Compound	Space group	Case	Theory	Remark	Result
short-circuited RuO2(100)/Pca2_1-Hf0.5Zr0.5O2(001)/RuO2(100) heterostructure with each electrode terminated by its O plane	-	8 cation planes thick, ordered alloy, rutile RuO2 strained to fit the film, abrupt single-domain model, polarization counted from cubic fluorite, with 1/2 O removed and 1/2 F added for each outermost cation at its top interface, polarized away from the top interface	RPBE on r2SCAN+rVV10 geometries	the same calculation in HSE06 missed its lab check; sensitive to spin	φBn at the interface where P points from the electrode into the film 2.82 eV; electron barrier height for polarization directed toward the interface 1.77 eV; depth of the valence-band maximum below the electrode Fermi level (P away from the interface) 1.31 eV; hole barrier height for polarization directed toward the interface 2.36 eV
θ-aluminum oxide	C2/m	complex formed by a magnesium dopant on an aluminum site and a silicon dopant on an aluminum site, charge -1, spin 1/2, on the Al site with 4 O at a mean 1.77 Å and the Al site with 6 O at a mean 1.93 Å, about C1 symmetry, nucleus: Al with 6 O at 1.86 to 2.00 Å, 3.27 Å from the atom with the most spin	hybrid DFT (HSE06)	this charge is never the stable one	aluminum-27 nuclear quadrupole coupling eQV_zz/h 2.84 MHz; electric field gradient asymmetry parameter 0.37; spin density integrated over the atom's Voronoi cell 0.011 electrons; s-projected spin magnetization within the atom's PAW sphere 0.005 electrons; p-orbital spin population in the atom's PAW sphere 0.004 electrons; d contribution to the site's PAW-sphere spin magnetisation 0.001 electrons
amorphous indium gallium zinc oxide with an atomic ratio of In:Ga:Zn = 2:1:2	-	Ga atom (bonded to 5 O; 3.75 Å from the defect) at an O vacancy (charge 0; the missing O was bonded to 2 In and 1 Zn; nearest metals In at 1.9 Å, Zn at 2.3 Å, Zn at 2.6 Å, In at 2.7 Å and Zn at 3.2 Å)	DFT (r2SCAN)	not checked against measurements; a learned potential made the glass; it may ionize in a larger cell; with the core hole its sign may differ	initial-state gallium 1s core-electron binding energy minus its mean value in the film without defects 0.16 eV; initial-state chemical shift of the Ga 1s XPS binding energy from the same atom's defect-free value 0.02 eV
aqueous oxidation of the Si-As bond of SiH2(OH)-AsH2 (a cluster model of arsenic-doped silicon) by ClO⁻	-	explicit solvation by 3 extra H2O, etchant conc. 1 M, nonconcerted oxidation, alternate mechanism to the lowest found	DLPNO-CCSD(T)/CBS//B3LYP-D4 plus ωB97M-V/SMD solvation	this method missed its lab check; only the oxidant's O transfer was searched, and its Cl transfer may be much faster	ΔG‡ at 25 °C (maximum rise in G from the reactants or any prior minimum) 46.2 kJ/mol
InGaZnO4	P2/m	Al on Zn's site next to a vacancy of In, with its cations ordered, on the In site with 6 O neighbours at a mean 2.19 Å, net spin 1 μB at charge -1 and 0 μB at charge -2	DD-r2SCAN	-	ΔQ (-1/-2) 3.04 amu^½ Å; largest single-atom relaxation between charge states -1 and -2 0.20 Å
amorphous indium gallium zinc oxide with an atomic ratio of In:Ga:Zn = 1:4:1	-	Ga atom (bonded to 5 O at 1.88 to 2.16 Å), no defects, quench #5	HSE06 on r2SCAN geometries	such values missed their lab check; a learned potential made the glass	⁷¹Ga quadrupolar coupling constant C_Q -17.0 MHz
c-indium(III) oxide	-	beryllium dopant on an indium site, beryllium relaxed away from the ideal C2 indium position, +3 charged defects at 1×10²⁰ per cm³, scattering by free carriers omitted	r2SCAN + T-matrix and Boltzmann transport	this method missed its lab check on dopants that give free carriers; the defect's scattering is probably a little low	LTC at room temperature with the defect modelled solely by changes in interatomic force constants 9.97 W m-1 K-1
clean Cu(110) single-crystal surface	-	ordered monolayer of the phosphonic acid C4H11O3P (R-PO(OH)2 → RPO3H* + ½ H2, R = butyl), surface density 4.46 molecules per nm², 2 in each cell	r2SCAN+rVV10 on rev-vdW-DF2 geometries	not checked against measurements; a thicker slab binds a little more weakly	SAM formation energy per molecule vs the unfunctionalized surface and gas-phase precursor (negative if exothermic) -2.62 eV
α-cristobalite SiO2(101) surface with 4.9 single silanol groups per nm²	-	Se atom (in C5H14OSbSeSi; bonded to Si and Sb) of the adsorbed product of the step O-Sb(OEt)2* + Se(SiMe3)2 → O-Sb(OEt)(Se(SiMe3))* + SiMe3(OEt) (earlier: Sb(OEt)3 binds at O-H and loses OEt as EtOH), surface coverage 0.61 nm⁻²	PBEsol ΔSCF on r2SCAN+rVV10 geometries	not checked against measurements; the product may have lower forms; less sure, as electrons probably drifted into a level that the hole pulls down	core-level Se 3d5/2 binding-energy shift (relative to Se bonded to 2 Si in gaseous Se(SiMe3)2) -0.01 eV
amorphous GeS2	-	reaction S-S + CH3OH → S-OCH3 + H-S of one molecule with one S-S bond, at one 2.06 Å bond picked as typical, with the attacked S bonded to 1 S and 1 Ge, and the leaving S to 2 S at an angle of 107° to the bond, in the product	r2SCAN+rVV10	a learned potential made the glass	Bader effective charge of the S being attacked 0.22 e; q_Bader(leaving S) 0.00 e; partial charge (Bader) on the molecule's O -1.08 e; Bader charge q(H) of the transferred atom 0.04 e
the reactant complex of the gas-phase oxidative addition Ru(CO)4 + H2S → RuH(SH)(CO)4	-	singlet	PBE0-D3(BJ)//ωB97X-D3(BJ)	not checked against measurements	enthalpy at 298 K with respect to the infinitely separated reactants -72.4 kJ/mol
Cs single atom + V_Se(top) in free-standing 1T-HfSe2 monolayer	-	at its adsorption site for approach from above, sheet supercell of 47 atoms	r2SCAN+rVV10	-	highest occupied molecular orbital (HOMO) energy with respect to the vacuum on the atom's side of the sheet -4.04 eV; absolute LUMO level on the vacuum scale, atom side -3.95 eV
bare Mo(110)	-	band of the rock of CH3 bonded to three Mo (the higher in wavenumber of 2 such; one mode per cell) at the reacting site after the step AlMe3 → AlMe2* + Me*, 1.1 nm² cell	r2SCAN+rVV10	not checked against measurements; the product may have lower forms	per-cell infrared absorption intensity for light polarized normal to the surface 0.0 km/mol
amorphous indium gallium zinc oxide with an atomic ratio of In:Ga:Zn = 3:1:1	-	O atom (bonded to 2 In, 1 Ga and 1 Zn; to 2 In and 1 Ga without the defect; 3.36 Å from the defect) at an O vacancy (charge +2; the missing O was bonded to 3 In; nearest metals In at 2.4 Å, In at 2.5 Å, In at 3.0 Å, Zn at 3.1 Å and In at 3.2 Å)	LAK on r2SCAN geometries	such values missed their lab check; a learned potential made the glass	oxygen-17 quadrupolar coupling C_Q 4.10 MHz
a bilayer of GaSe-type GaInSe2 (Se-Ga-In-Se from the bottom) on SnSe2 in AbC CaaC stacking	-	sites lettered from the bottom, anions in capitals, strained to a common lattice	DFT-LDA	not checked against measurements	energy relative to AbC AbbA stacking 89.39 meV per unit cell; interlayer separation measured between the facing planes of atoms 3.748 Å; electrostatic potential step Δφ across the slab (vacuum above minus below) -200.1 mV
zircon-type hafnium orthosilicate	-	complex formed by a nitrogen dopant on an oxygen site and an yttrium dopant on a hafnium site, charge 0, spin 1, about Cs symmetry, nucleus: Si with 3 O at 1.58 to 1.60 Å and 1 N at 1.77 Å, 1.77 Å from the atom with the most spin	r2SCAN on HSE06 geometries	-	spin density integrated over the atom's Voronoi cell -0.006 electrons
an NbOI2-type monolayer of NbOClBr (Cl and Br on alternate bridges, with the metals paired across Cl)	-	relaxed from a polar start	DFT (PBEsol)	not checked against measurements	energy of the valence band top measured from the vacuum level above -5.884 eV; conduction band edge Ec relative to the vacuum level on the upper side -5.102 eV
regular Si atom (as a self-trapping site) near the interface of HfO2/SiO2 on Si(110)	-	in amorphous SiO2, 2.4 Å from interface 1 (SiO2 on the top Si(110) surface), site bonded to 4 O	DFT (r2SCAN)	one site in one model; shallow levels aren't counted	stable charge state throughout the Si band gap 0.00 e
AlOs	Pm-3m	vacancy-assisted hafnium migration, Al-site substitutional–vacancy pair, vacancy also on the Al site	DFT (r2SCAN)	this method missed its lab check	diffusion activation energy at constant vacancy concentration 4.32 eV
a single Pd adatom at an A step (with a square microfacet) of Hf(0001)	-	-	DFT (PBEsol)	-	nearest-neighbor Hf distance at the step foot 2.65 Å; magnitude of the Hirshfeld spin moment at the step's foot 0.00 μ_B
Y3Al5O12 garnet	-	lithium at an interstitial site	DD-RSH-CAM	a lower state may be missing; a further charge may be stable; this method missed its lab check	most positive stable charge state 1 e; lowest stable net charge 0.00 e
F-43m AlAs containing 6.8×10²⁰ cm⁻³ of Se_As defects (3.12% of As sites)	-	neutral dopants arranged periodically, fixed undoped r2SCAN cell, without spin-orbit interaction	DFT (r2SCAN)	not checked against measurements	free-electron count per dopant 1
AlH(CH3)2* on Al-terminated RuAl(100) precovered by CO* at 11.2 nm⁻²	-	surface cell area 1.07 nm²	RPBE//rev-vdW-DF2	the same calculation in rev-vdW-DF2 missed its lab check on clean surfaces; an adsorbed state may be short-lived; it binds differently on the clean surface	coverage-induced change in adsorption energy from the clean surface (positive if weaker) 1.43 eV
baddeleyite (zirconium dioxide)	-	complex formed by a hafnium dopant on a zirconium site and a nitrogen dopant on an oxygen site, charge +2, at a 3-fold site of O, C1 symmetry, atom: the defect's N, with 1 O, 1 Zr and 1 Hf as neighbours	DFT (r2SCAN)	-	largest principal self-force constant with all other atoms frozen 30.6 eV/Å²; second-largest eigenvalue of the single-atom Hessian (all other atoms frozen) 17.0 eV/Å²; lowest eigenvalue of the single-atom Hessian (all other atoms frozen) 5.66 eV/Å²
A-type lanthana	-	complex formed by a hafnium dopant on a lanthanum site and hydrogen at an interstitial site, charge -1, spin 1/2, about Cs symmetry, nucleus: La with 7 O at 2.32 to 2.79 Å, 3.86 Å from the atom with the most spin, mean of 2 alike	PBEsol on HSE06 geometries	hardly checked against measurements for such a metal; a lower, rearranged state exists; the cell is far too small for this state; the orbital term is left out, and may be large; the isotropic part lacks core polarization	isotropic part of the ¹³⁹La hyperfine tensor 21.3 MHz; anisotropic HF constant b of ¹³⁹La (defined by A∥ = a + 2b) -0.39 MHz
reaction Hf(MeCp)(NH)* → Hf(MeCp)N* + H* on Hf/N-terminated HfN(100)	-	-	harmonic transition-state theory on optB88-vdW//rev-vdW-DF2	the same calculation in rev-vdW-DF2 missed its lab check on barriers; the barrier may be too low, as DFT didn't follow the whole path	log₁₀ of the forward rate constant kf (s⁻¹) at 200 °C 2.9; log₁₀ of the forward rate constant kf (s⁻¹) at 300 °C 4.6; log₁₀ of the forward rate constant kf (s⁻¹) at 400 °C 5.8; 300 °C reverse rate constant per site at unit coverages, log10(k/s⁻¹) 6.9
wurtzite AlN	P63mc	Mg on Al's site next to interstitial H, net spin 1 μB at charge +1 and 0 μB at charge 0	DFT (r2SCAN)	one charge would lose its carrier to a band	ΔQ (+1/0) 0.59 amu^½ Å; largest single-atom relaxation between charge states +1 and 0 0.06 Å
shorted capacitor of tetragonal (P4mm) BaTiO3 (001) between Ru(0001) electrodes	-	11 cation planes thick, ending in TiO2, hcp Ru strained to fit the film, abrupt single-domain model	PBEsol with a finer k-mesh on r2SCAN+rVV10 geometries	the same calculation in HSE06 missed its lab check; carriers spilled into the film in r2SCAN+rVV10, so barriers and fields reflect a pinned band edge, not the interface	φBn at the interface where P points from the electrode into the film -0.02 eV; electron barrier height for polarization directed toward the interface -0.29 eV; depth of the valence-band maximum below the electrode Fermi level (P away from the interface) 1.81 eV; hole barrier height for polarization directed toward the interface 2.08 eV
a-Si:H with 10 at.% H (H12Si108 model)	-	reaction Si-H + NH3 → Si-NH2 + H2 of one molecule with one Si-H bond, one 1.51 Å bond picked to give a low product, attacked Si with 1 H + 3 Si and leaving H with 1 Si	rev-vdW-DF2 on r2SCAN+rVV10 geometries	barely checked against measurements; a learned potential made the glass; some cells of the glass have a lower form; probably about 0.2 eV too low, to judge by coupled cluster on molecules; the highest of 2 saddles	TS energy (relative to the isolated molecule and bare glass) 0.73 eV
amorphous Ga2O3	-	O atom (bonded to 3 Ga at 1.83 to 2.01 Å) (the lower in coupling of 2 such), no defects, quench #8	HSE06 on r2SCAN geometries	such values missed their lab check; a learned potential made the glass	oxygen-17 quadrupolar coupling C_Q 4.78 MHz
monoclinic HfO2	P21/c	C on O's site next to Si on Hf's site, on the O site with 4 Hf neighbours at a mean 2.20 Å, net spin 1 μB at charge +1 and 0 μB at charge 0	DFT (r2SCAN)	it has rearranged away from the named sites; one charge is never the lowest (negative U)	ΔQ (+1/0) 2.73 amu^½ Å; largest single-atom relaxation between charge states +1 and 0 0.16 Å
Ag_Al in NiAl(100) (Al termination, depth 2.9 Å)	-	-	RPBE on rescaled rev-vdW-DF2 geometries	the same calculation in rev-vdW-DF2 missed its lab check on pure metals	segregation energy E_seg with respect to the same type of site at a depth of 5.7 Å (negative if this site is favoured) -0.42 eV